Calculated properties

formula & case & method & remark & result \\
\hline
α-cristobalite SiO2(101) with 4.9 F per nm² & etch step (*O)3SiF + Cl(g) → (*O)2SiClF + *O• (Cl• breaking the Si-O back bond, from the Si side), 1.63 nm² cell & rev-vdW-DF2//r²SCAN+rVV10 & r2SCAN+rVV10 missed its lab check on barriers; a lower path may exist; semilocal DFT tends to lower or remove radicals' barriers & barrier height ΔE‡ above the adsorbed pre-reaction complex 1.19 eV; ΔE‡_rev 0.03 eV; overall activation barrier ΔE‡ (largest uphill difference between any state and a subsequent one) 1.19 eV \\
clean Si(001)-(2×1) terraces separated by rebonded SB steps & reaction H2O(g) → OH* + H* (dissociative adsorption) at the two atoms of the upper terrace's last dimer (bare Si and bare Si), 4.73 nm² cell & rev-vdW-DF2//r²SCAN+rVV10 & r2SCAN+rVV10 missed its lab check on barriers; the steps were kept buckled, though a level form with spins is lower in some methods & ΔE‡ (from the adsorbed state) 0.45 eV; E$_{TS}$ − E(separated reactants) -0.36 eV; backward reaction barrier 1.99 eV \\